{"formula": "rhombohedral Y2Pt6B", "sg": "R-3m", "xc": "r2SCAN meta-GGA", "volume per atom [A^3/atom]": 16}
{"formula": "CsNiUSe3", "sg": "Cmcm", "xc": "r²SCAN+rVV10", "volume per atom [A^3/atom]": 28}
{"formula": "monoclinic C2H4F7OSb", "sg": "P21/c", "xc": "r²SCAN+rVV10", "volume per atom [A^3/atom]": 11}
{"formula": "orthorhombic TaNb2W3Mo6", "sg": "Immm", "xc": "r2SCAN meta-GGA", "volume per atom [A^3/atom]": 16}
{"formula": "Ca2Pd3Ge", "sg": "R-3m", "xc": "r2SCAN meta-GGA", "volume per atom [A^3/atom]": 19}
{"formula": "orthorhombic FrYbCuS3", "sg": "Cmcm", "xc": "r²SCAN+rVV10", "volume per atom [A^3/atom]": 26}
{"formula": "monoclinic MnTiS4", "sg": "P2/m", "xc": "r²SCAN+rVV10", "volume per atom [A^3/atom]": 19}
{"formula": "tetragonal CaHfZn", "sg": "P4/nmm", "xc": "r2SCAN meta-GGA", "volume per atom [A^3/atom]": 24}
{"formula": "orthorhombic YCuMgSe3", "sg": "Cmcm", "xc": "r2SCAN meta-GGA", "volume per atom [A^3/atom]": 22}
{"formula": "Ta4W2Al3C3", "sg": "C2/c", "xc": "r2SCAN meta-GGA", "volume per atom [A^3/atom]": 14}
{"formula": "tetragonal Mg5Zn", "sg": "P4/mmm", "xc": "r2SCAN meta-GGA", "volume per atom [A^3/atom]": 21}
{"formula": "hexagonal Ba4Zn3Ga5", "sg": "P-6m2", "xc": "r2SCAN meta-GGA", "volume per atom [A^3/atom]": 29}
{"formula": "SrAg3As2", "sg": "C2/m", "xc": "r2SCAN meta-GGA", "volume per atom [A^3/atom]": 22}
{"formula": "Mn3Co", "sg": "Immm", "xc": "r2SCAN meta-GGA", "volume per atom [A^3/atom]": 13}
{"formula": "monoclinic Hf2Ta3Ga4", "sg": "P21/c", "xc": "r2SCAN meta-GGA", "volume per atom [A^3/atom]": 17}
{"formula": "BaSrPtO4", "sg": "I4mm", "xc": "r2SCAN meta-GGA", "volume per atom [A^3/atom]": 15}
{"formula": "monoclinic LaBiZnFeO6", "sg": "Pc", "xc": "r²SCAN+U", "volume per atom [A^3/atom]": 14}
{"formula": "monoclinic LuAm2TaO6", "sg": "P21/c", "xc": "r2SCAN meta-GGA", "volume per atom [A^3/atom]": 14}
{"formula": "hexagonal VMoGaC", "sg": "P-6m2", "xc": "r2SCAN meta-GGA", "volume per atom [A^3/atom]": 12}
{"formula": "monoclinic Ca2PbFeCl8", "sg": "P2/m", "xc": "r²SCAN+U+rVV10", "volume per atom [A^3/atom]": 27}
{"formula": "hexagonal Rb3Sc2Br9", "sg": "P63/mmc", "xc": "r²SCAN+rVV10", "volume per atom [A^3/atom]": 33}
{"formula": "triclinic V3SeI3Br4", "sg": "P1", "xc": "r²SCAN+U+rVV10", "volume per atom [A^3/atom]": 29}
{"formula": "KAgReCl6", "sg": "P-31c", "xc": "r²SCAN+rVV10", "volume per atom [A^3/atom]": 28}
{"formula": "monoclinic NaPaBr6", "sg": "C2/m", "xc": "r²SCAN+rVV10", "volume per atom [A^3/atom]": 34}